First-principles data

Q: What does SevenNet-0+D3(BJ) (machine-learned potential) give for LaYAl₂O₆ in P4/mmm?
A: The mean atomic volume is 10.5 Å³ per atom.